- La2Ni2IrBi4 in P4mm: the learned potential PET-OMATPES, at its own relaxed structure and not DFT's volume after relaxation with a machine-learning potential only 24.41 A^3/atom, formation energy ΔEf predicted by a machine-learned interatomic potential (MLIP) for its own relaxed structure -0.483 eV/atom, ML-predicted energy above hull at the ML-relaxed geometry 123 meV per atom
- CaTeBrF in P4/nmm: a learned potential, which relaxed it where DFT didn't volume after relaxation with a machine-learning potential only 23.70 A^3/atom, formation energy ΔEf predicted by a machine-learned interatomic potential (MLIP) for its own relaxed structure -2.436 eV/atom, ML-predicted energy above hull at the ML-relaxed geometry 56 meV per atom
- tetragonal TaRuZn in P4/mmm, No. 123: a learned potential, which relaxed it where DFT didn't volume after relaxation with a machine-learning potential only 15.02 A^3/atom, formation energy ΔEf predicted by a machine-learned interatomic potential (MLIP) for its own relaxed structure -0.257 eV/atom, ML-predicted energy above hull at the ML-relaxed geometry 75 meV per atom
- LaBeSi in P63/mmc: a learned potential, which relaxed it where DFT didn't volume after relaxation with a machine-learning potential only 20.00 A^3/atom, formation energy ΔEf predicted by a machine-learned interatomic potential (MLIP) for its own relaxed structure -0.624 eV/atom, ML-predicted energy above hull at the ML-relaxed geometry -43 meV per atom